Computed values

formula, symmetry, system, method, remark, isotropic ⁹¹Zr hyperfine coupling a [MHz]
monoclinic ZrO2, P21/c, "Cl on O's site next to La on Zr's site, charge -1, spin 1/2, on the O site with 3 Zr at a mean 2.09 Å, about C1 symmetry, nucleus: Zr with 7 O at 2.06 to 2.30 Å, 3.09 Å from the atom with the most spin", DD-PBE0 on HSE06 geometries, "hardly checked against measurements for such a metal; much of the isotropic part may be the PAW potential's error; the isotropic part is numerically unsure by about 3 MHz; the orbital term is left out, and may be large; the isotropic part lacks core polarization", 35.9
ordered Hf0.5Zr0.5O2, #7, "yttrium incorporated on the zirconium sublattice, polar orthorhombic phase, Hf and Zr in alternate (001) planes, charge 0, spin 1/2, about C1 symmetry, nucleus: Zr with 7 O at 1.98 to 2.27 Å, 3.12 Å from the atom with the most spin", PBEsol on HSE06 geometries, "a lower, rearranged state exists; the isotropic part is numerically unsure by about 3 MHz; the isotropic part lacks core polarization", 2.14